Calculated properties

We ran DFT-HSE06 on cobalt incorporated on the hafnium sublattice in m-hafnium oxide (charge +1, spin 1, about C1 symmetry, nucleus: Hf with 7 O at 2.03 to 2.37 Å, 4.1 Å from the atom with the most spin) (remark: hardly checked against measurements for such a metal; a lower, rearranged state exists; the ground state is unsure; the isotropic part lacks core polarization) and found that its smallest-magnitude principal value of the ¹⁷⁷Hf hyperfine tensor is -5.27 MHz, its principal component of A(¹⁷⁷Hf) with the second-largest magnitude is -5.57 MHz and its ¹⁷⁷Hf A-tensor eigenvalue of largest magnitude is -6.51 MHz.
When nitrogen incorporated on the oxygen sublattice in ordered Hf₀.₅Zr₀.₅O₂ (space group Pc) (polar orthorhombic phase, Hf and Zr in alternate (001) planes, charge 0, spin 1/2, on the O site with 2 Hf and 1 Zr at a mean 2.11 Å, about C1 symmetry, nucleus: Hf with 1 N at 2.10 Å and 6 O at 2.11 to 2.24 Å, 2.1 Å from the atom with the most spin) is calculated with DFT-HSE06 (remark: this charge is never the stable one; the isotropic part lacks core polarization), the smallest-magnitude principal value of the ¹⁷⁷Hf hyperfine tensor is -24.9 MHz, the principal component of A(¹⁷⁷Hf) with the second-largest magnitude is -26.4 MHz and the ¹⁷⁷Hf A-tensor eigenvalue of largest magnitude is -27.3 MHz.